With r2SCAN, we obtain for Ti2RhAu6 in #12 a Ti-3d N(EF) per eV per Ti atom of 1.21, a Rh-4d N(EF) per eV per Rh atom of 0.34 and an Au-5d N(EF) per eV per Au atom of 0.090. Calculations on Ta5Ga2C3 in #166 with r2SCAN yield a Ta-5d N(EF) per eV per Ta atom of 0.35, a Ga-4s N(EF) per eV per Ga atom of 0.003, a Ga-4p N(EF) per eV per Ga atom of 0.059 and a C-2p N(EF) per eV per C atom of 0.032. With r2SCAN, we obtain for Pd5AuGa6 in #65 a Pd-4d N(EF) per eV per Pd atom of 0.21, an Au-5d N(EF) per eV per Au atom of 0.097, a Ga-4s N(EF) per eV per Ga atom of 0.083 and a Ga-4p N(EF) per eV per Ga atom of 0.26. Calculations on Ca5Cu2Zn in #140 with r2SCAN yield a Ca-3d N(EF) per eV per Ca atom of 0.56, a Cu-3d N(EF) per eV per Cu atom of 0.045 and a Zn-3d N(EF) per eV per Zn atom of 0.005. Calculations on La2Pd3Al4Ge in #115 with r2SCAN yield a La-5d N(EF) per eV per La atom of 0.98, a La-4f N(EF) per eV per La atom of 0.083, a Pd-4d N(EF) per eV per Pd atom of 0.20, an Al-3p N(EF) per eV per Al atom of 0.55, a Ge-4s N(EF) per eV per Ge atom of 0.042 and a Ge-4p N(EF) per eV per Ge atom of 0.21. Calculations on CaPdSi2 in #63 with r2SCAN yield a Ca-3d N(EF) per eV per Ca atom of 0.26, a Pd-4d N(EF) per eV per Pd atom of 0.21 and a Si-3p N(EF) per eV per Si atom of 0.33. With r2SCAN, we obtain for Ti2Ta3Ge3 in #193 a Ti-3d N(EF) per eV per Ti atom of 1.07, a Ta-5d N(EF) per eV per Ta atom of 1.33, a Ge-4s N(EF) per eV per Ge atom of 0.025 and a Ge-4p N(EF) per eV per Ge atom of 0.12. Calculations on VFe6Sn in #123 with r2SCAN yield a V-3d N(EF) per eV per V atom of 0.43, a Fe-3d N(EF) per eV per Fe atom of 0.71, a Sn-5s N(EF) per eV per Sn atom of 0.049 and a Sn-5p N(EF) per eV per Sn atom of 0.19. With r2SCAN, we obtain for Mg3Pt12Si in #123 a Pt-5d N(EF) per eV per Pt atom of 0.85 and a Si-3p N(EF) per eV per Si atom of 0.14. Calculations on Mg14AlSi in Amm2 with r2SCAN yield an Al-3p N(EF) per eV per Al atom of 0.33 and a Si-3p N(EF) per eV per Si atom of 0.49. With r2SCAN, we obtain for MgPt2P in #62 a Pt-5d N(EF) per eV per Pt atom of 0.17 and a P-3p N(EF) per eV per P atom of 0.25. Calculations on Y4ScMg in #123 with r2SCAN yield an Y-4d N(EF) per eV per Y atom of 0.91 and a Sc-3d N(EF) per eV per Sc atom of 0.89.